First-principles data

Calculations on TiNi6Ge6 in P6/mmm with MACE-MPA-0 (machine-learned potential) yield a Voigt–Reuss–Hill shear modulus of 74.86 GPa, a Young's modulus E in the Hill approximation of 194.2 GPa, a second-order elastic constant C11 of 241.3 GPa, a second-order elastic constant C12 of 105.9 GPa, a second-order elastic constant C13 of 100.7 GPa and a second-order elastic constant C33 of 353.6 GPa. With r2SCAN meta-GGA, we obtain for Sc substituting for vanadium (Sc_V) in trirutile VTa2O6 (1 in 4) (remark: not the ground state) an a of 4.773 Å, a c lattice constant of 9.179 Å, an average distance from the dopant site to its 6 nearest neighbors of 2.109 Å and a relative variation of the volume per atom of 0.810 %.